Simulation summary

According to r2SCAN+rVV10, BeCrCsSe3 in Cmcm has a square root of the per-axis mean-square displacement (MSD) of Cs at 298 K of 0.135 Å, a square root of the per-axis mean-square displacement (MSD) of Be at 298 K of 0.107 Å, a square root of the per-axis mean-square displacement (MSD) of Cr at 298 K of 0.087 Å and a square root of the per-axis mean-square displacement (MSD) of Se at 298 K of 0.092 Å.
According to r²SCAN, Ti3CAs in Cmcm has an ωp of 3.1 eV, an rms Fermi velocity of 0.33 ×10⁶ m/s, a logarithmic moment ωln of the Eliashberg function of 30 meV, a λ-weighted rms phonon frequency √⟨ω²⟩ of 37 meV, an Eliashberg function moment 2∫ω α²F(ω) dω of 410 meV² and a median phonon energy weighted by α²F(ω)/ω of 31 meV.
According to r2SCAN+U, AuF6Fe in R-3 has a constant-volume specific heat (Cv, 298 K) of 0.463 J/g·K.
According to r²SCAN, double perovskite O6RuSr2Y has an αV/3 at 100 K of 4.1 ppm/K, an αV/3 at 200 K of 6.8 ppm/K, an αV/3 at room temperature of 8.1 ppm/K, an αV/3 at 400 K of 8.7 ppm/K, an αV/3 at 500 K of 9.1 ppm/K and an αV/3 at 700 K of 9.5 ppm/K.
At the r²SCAN level, AlGa3O6 in P-1 (remark: without LO-TO splitting) shows a highest phonon wavenumber at q = 0 (without LO–TO splitting) of 781 1/cm.
At the r²SCAN level, LiCa4B3N6 in Im-3m shows an E_hull of 0.0 meV/atom, a cohesion energy of 5.43 eV/atom and a density ρ of 2.65 g/cm^3. In experiments on LiCa4B3N6 (Im-3m), the density is 2.626 g/cm³ (cubic, X-ray density).
According to r2SCAN and r2SCAN+rVV10, Hf2SSe3 in P-3m1 has a static relative permittivity of 30.1.
At the r2SCAN + SOC level, electrons in the conduction band of CdHgSeTe in R3m (remark: The undoped crystal's own electrons and holes change the coefficient by 10 μV/K or more up to 10¹⁸ per cm³ at 300 K, up to 10¹⁹ at 600 K and up to 10¹⁹ at 900 K, and the second set's often at heavier doping and lower temperature too. Those values hang on the overlap, and on giving electrons and holes the same relaxation time. r2SCAN can close a real gap. HSE06 gives these bands a gap of 0.10 eV) shows a max. power factor/τ (T = 300 K) of 0.84 ×10¹⁰ W/(m K² s), a max. power factor/τ (T = 600 K) of 2.4 ×10¹⁰ W/(m K² s) and a max. power factor/τ (T = 900 K) of 4.9 ×10¹⁰ W/(m K² s).
According to r²SCAN, Lu3Y13O24 in P1 (remark: signs depend on the cell's orientation) has an ionic contribution to the electro-optic coefficient r11 of 0.07 pm/V, an ionic contribution to the electro-optic coefficient r23 of 0.05 pm/V, an ionic contribution to the electro-optic coefficient r43 of -0.03 pm/V, an ionic contribution to the electro-optic coefficient r32 of -0.03 pm/V, an ionic contribution to the electro-optic coefficient r33 of 0.04 pm/V and an ionic contribution to the electro-optic coefficient r62 of -0.01 pm/V.
According to HSE06 + SOC, electrons in the conduction band of BaSi2 in P4_332 has a max. power factor/τ (T = 300 K) of 17 ×10¹⁰ W/(m K² s), a max. power factor/τ (T = 600 K) of 36 ×10¹⁰ W/(m K² s) and a max. power factor/τ (T = 900 K) of 53 ×10¹⁰ W/(m K² s).
According to r2SCAN+rVV10, Ba4SnP4 in P42/nmc has a square root of the per-axis mean-square displacement (MSD) of Ba at 0 K of 0.043 Å, a square root of the per-axis mean-square displacement (MSD) of Sn at 0 K of 0.038 Å and a square root of the per-axis mean-square displacement (MSD) of P at 0 K of 0.059 Å.
According to r²SCAN, As2O9Te2 in Cc has a static relative permittivity of 16.3.
At the r2SCAN + SOC level, hole transport in HoKS2 in R-3m shows a thermoelectric power at 900 K and a carrier density of 1e+18 cm⁻³ of 706 uV/K, a thermoelectric power at 900 K and a carrier density of 1e+19 cm⁻³ of 509 uV/K, a thermoelectric power at 900 K and a carrier density of 1e+20 cm⁻³ of 316 uV/K and a thermoelectric power at 900 K and a carrier density of 1e+21 cm⁻³ of 153 uV/K.
According to r²SCAN, BiGdO3 in R-3 has a mean atomic volume of 15.9 Å3/atom.
At the r²SCAN level, BaSiF6 in Fm-3m (remark: has imaginary modes; without LO-TO splitting) shows a highest phonon wavenumber at q = 0 (without LO–TO splitting) of 706 1/cm.
At the r2SCAN+rVV10 and r2SCAN level, Hg2MgTe3 in Cc shows a highest thickness-shear piezoelectric coupling K² of 0.4 %, a maximum effective transverse piezoelectric coefficient e31,f of 0.14 C m⁻² and a maximum piezoelectric energy-harvesting figure of merit (FOM) of 0.1 GPa.
At the r²SCAN level, NiFeSe4 in P21/c shows a highest lattice vibrational frequency of 290 1/cm, a highest zone-centre LO frequency of 288 1/cm, an average phonon frequency of 187 1/cm, a first-moment Debye temperature of 360 K, a widest phononic band gap of 0 1/cm and an energy of zero-point lattice vibrations of 34.9 meV/atom.
According to r²SCAN, BaSn(BO3)2 in R-3 (at 600 K) has an ω at 50% κph accumulation of 55 1/cm and an ω at 90% κph accumulation of 196 1/cm.
At the HSE06 + SOC level, holes in CrO3 in Ama2 shows a thermoelectric power at 900 K and a carrier density of 1e+18 cm⁻³ of 839 uV/K, a thermoelectric power at 900 K and a carrier density of 1e+19 cm⁻³ of 641 uV/K, a thermoelectric power at 900 K and a carrier density of 1e+20 cm⁻³ of 443 uV/K and a thermoelectric power at 900 K and a carrier density of 1e+21 cm⁻³ of 246 uV/K.
According to r²SCAN, LaP3Si in P2_1/c has a lattice vibrational free energy at 50 K of 47 meV/atom, a lattice vibrational free energy at 100 K of 44 meV/atom, a lattice vibrational free energy at 200 K of 30 meV/atom, a lattice vibrational free energy at 298 K of 7 meV/atom, a lattice vibrational free energy at 600 K of -103 meV/atom and a lattice vibrational free energy at 1000 K of -308 meV/atom.
At the HSE06 + SOC level, electrons in the conduction band of FNSr2 in Fd-3m shows a max. power factor/τ (T = 300 K) of 2.5 ×10¹⁰ W/(m K² s), a max. power factor/τ (T = 600 K) of 9.9 ×10¹⁰ W/(m K² s) and a max. power factor/τ (T = 900 K) of 26 ×10¹⁰ W/(m K² s).
At the r2SCAN+U level, Cs2UBr6 in Fm-3m shows a square root of the per-axis mean-square displacement (MSD) of Cs at 298 K of 0.218 Å, a square root of the per-axis mean-square displacement (MSD) of U at 298 K of 0.156 Å and a square root of the per-axis mean-square displacement (MSD) of Br at 298 K of 0.218 Å.
At the r2SCAN + SOC level, CuHfSe3Tl in Cmcm (remark: The undoped crystal's own electrons and holes change the coefficient by 10 μV/K or more up to 10¹⁸ per cm³ at 600 K and up to 10¹⁹ at 900 K, and the second set's often at heavier doping and lower temperature too. Those values hang on the gap, and on giving electrons and holes the same relaxation time. r2SCAN usually makes a gap too narrow. HSE06 gives these bands a gap of 1.19 eV) shows a ni at 600 K of 1.6e+17 cm^-3 and a ni at 900 K of 2.9e+18 cm^-3.
According to r²SCAN, Mn3O2Sb2Sr2 in I4/mmm (T/K = 300) has an ω at 50% κph accumulation of 58 1/cm and an ω at 90% κph accumulation of 189 1/cm.